Simulation summary

Q: What does r2SCAN+rVV10 give for the reaction HfCl4 → HfCl3* + Cl* at a full inhibitor layer of butanethiol (bound by BuSH → C4H9S* + ½ H2; 5.9 per nm²) on Cu (100), bare (1.01 nm² periodic slab model) (remark: an inhibitor lifts off the surface, over an unknown barrier; includes a rearrangement of the surface; the inhibitors move aside, over an unknown barrier)?
A: The Bader partial charge on the reacting Cu atom in the transition-state structure is 0.17 e, the Bader partial charge on the reacting Hf atom in the transition-state structure is 2.33 e and the Bader partial charge on the reacting Cl atom in the transition-state structure is -0.62 e.